HSE06 predicts that N on O's site in amorphous In-Ga-Zn oxide (In:Ga:Zn = 3:1:1) (at an O site originally bonded to In at 2.06 Å, In at 2.06 Å, In at 2.17 Å, Fermi level at the conduction band minimum, against ½N2 and ½O2) (remark: a learned potential made the glass; not checked against measurements, and a related check on crystals missed; one site in one model) has an energy of formation for charge state +1 of 4.83 eV and an energy of formation for charge state -1 of 3.80 eV.
optB88-vdW//rev-vdW-DF2 gives the reaction MoO2Cl2* → MoOCl2* + O* on Mo(110) precovered with 7.1 NH per nm² (1.12 nm² cell) (remark: the same calculation in rev-vdW-DF2 missed its lab check on clean surfaces' barriers; the layer rearranges into a higher form than its reference, and a lower one may exist; an adsorbed state may be short-lived; it may split as it lands; the layer has a lower arrangement that the search missed; the search may have missed a lower arrangement of the layer) a forward activation barrier from the adsorbed reactant of 0.42 eV.
r2SCAN+rVV10//rev-vdW-DF2 predicts that the reaction C2H5* + O* → C2H4* + OH* on Ru(10-15) (remark: the same calculation in rev-vdW-DF2 missed its lab check) has a barrier height from the separately adsorbed reactants of 1.47 eV.
rev-vdW-DF2 predicts that the band of the N-C stretch of CH2 bonded to C and N (mixed with the rock of CH3 bonded to C; the lower in wavenumber of 2 such; 2 modes per cell) at the reacting site after the step Hf(NEtMe)4 → Hf(NEtMe)3* + NEtMe* on bare buckled-dimer Si(100)-p(2×2) surface (cell area 1.2 nm²) (remark: not checked against measurements; the product may have lower forms) has an infrared band strength per cell for out-of-plane polarisation of 5.3 km/mol.
harmonic transition-state theory on RPBE//rev-vdW-DF2 predicts that scission of CH$_{3}$NCH$_{2}$* into CH$_{2}$NCH$_{2}$* and H* on the (011) face of PtSi terminated by Si (axes b < a < c) (remark: the barrier may be too low, as DFT didn't follow the whole path) has a log10 k$_{fwd}$ (s⁻¹) at 200 °C of -1.7, a log10 k$_{fwd}$ (s⁻¹) at 300 °C of 0.7, a log10 k$_{fwd}$ (s⁻¹) at 400 °C of 2.4, a log10 of the reverse rate coefficient in s⁻¹ per surface site at 300 °C, for unit coverages of the reacting species of 3.5 and a log10 of the reaction probability per gas-surface collision at 300 °C of -5.9.
optB88-vdW//PBE0-D3(BJ) predicts that the gas-phase reaction CH3CH(CH3)NCHCHNH → CH3CHNCHCHNH + CH3 has an enthalpy of reaction at 298 K of 273.6 kJ/mol.
a collision-limit estimate on ωB97M(2)//PBE0-D3(BJ) gives the gas-phase reaction SiMe3(NMe2) → SiMe3 + NMe2 (remark: not checked against measurements) an upper-bound log10 k(p→∞) at 200 °C, with k in s⁻¹ of -25.0, an upper-bound log10 k(p→∞) at 300 °C, with k in s⁻¹ of -17.3 and an upper-bound log10 k(p→∞) at 400 °C, with k in s⁻¹ of -11.8.
r2SCAN+rVV10 predicts that a Cl atom (bonded to 2 Zn of the surface) of reacted MoO2Cl2 (split into ClMoO2 (on Ga and O) and Cl (on Zn)) on bare a-InGaZnO$_{4}$ (surface concentration Γ = 0.86 nm⁻²) (remark: one small patch, and a learned potential made the glass; other products may be lower) has a minimum Cl–Zn bond distance to the substrate of 2.28 angstrom, a max. Cl-Zn bond length (adsorbate-substrate) of 2.45 angstrom and a height above the topmost non-hydrogen atom of the adsorbate-free surface of 0.3 angstrom.
r2SCAN ΔSCF on r2SCAN+rVV10 geometries predicts that a Si atom (bonded to N and 3 C) of intact adsorbed SiMe3(NMe2) on bare Ge(100) in the p(2×2) buckled-dimer reconstruction (surface concentration Γ = 0.78 nm⁻²) (remark: not checked against measurements) has a Si 2p3/2 BE shift relative to gas-phase TMSDMA (Si bonded to N and 3 C) of 0.44 eV, an initial-state part of the Si 2p3/2 shift (relative to Si bonded to N and 3 C in gaseous SiMe3(NMe2)) of 1.87 eV and a final-state (screening) part of the Si 2p3/2 shift (relative to Si bonded to N and 3 C in gaseous SiMe3(NMe2)) of -1.43 eV.
LAK on r2SCAN geometries gives an H atom (neighbours Ga at 1.68 Å (which has 4 O); nearest O at 2.47 and 2.66 Å) at an O vacancy holding two H (charge 0; as two H on metals; the missing O was bonded to 1 In and 2 Ga; nearest metals Ga at 1.8 Å, In at 2.1 Å, Ga at 2.9 Å, Ga at 3.0 Å and Ga at 3.3 Å) in indium gallium oxide (amorphous, 1 In per 1 Ga) (remark: such values missed their lab check, which had only other elements; a learned potential made the glass; includes a lasting rearrangement of the glass) a ²H C_Q of 0.049 MHz and an asymmetry parameter η of the electric field gradient tensor of 0.21.
r²SCAN predicts that Sn on Hf's site next to interstitial N in monoclinic HfO2 (P21/c) (charge +1, C1 symmetry, local vibrational mode: the only one) (remark: its lab check passed, but had no case like this) has a harmonic ¹⁴N → ¹⁵N isotope shift for the defect N atom of -15.0 cm-1 and a harmonic wavenumber shift Δν for ¹⁸O-for-¹⁶O substitution at one oxygen atom 1.45 Å from the defect's nitrogen of -15.9 cm-1.
ωB97M-V//ωB97X-D3(BJ) gives the gas-phase ion-pair formation e⁻ + AlCl3(NCMe) → AlCl3⁻ + MeCN⁺ + e⁻ (NCMe: acetonitrile) (remark: not checked against measurements) a 0 K thermochemical limit for the reaction of 11.84 eV.
LDA predicts that wurtzite-structure Ga$_{0.75}$Sc$_{0.25}$N with 2.08% of its cation sites occupied by La (stress-free, Ga$_{35}$Sc$_{12}$LaN$_{48}$ SQS supercell, one configuration) (remark: not checked against measurements) has an open-circuit longitudinal sound velocity along the c axis of 7.14 km/s.
LAK + defect scattering theory predicts that a substitutional Ti atom in Cu (Fm$\bar{3}$m) has a dilute-limit defect resistivity per at.% of 11.4 μΩ cm per at.%.
r²SCAN gives Co at the Σ11 (113)[1$\bar{1}$0] STGB in fcc Rh (substituted for Rh, areal solute concentration 8.35 atoms/nm²) a closest Co-Rh approach of 2.46 angstrom, a smallest distance between two Co atoms of 2.69 angstrom, a q$_{Bader}$(Co solute) of 0.43 e, a solute-induced expansion normal to the boundary (relative to the clean boundary) of -0.13 angstrom and a Co dopant magnetic moment of 2.19 Bohr magnetons.
ωB97M-V//ωB97X-D3(BJ) predicts that the gas-phase dissociative ionization e⁻ + InMe2(nPr) → InMe2⁺ + nPr + 2 e⁻ (remark: not checked against measurements) has a 0 K thermochemical limit for the reaction of 8.37 eV.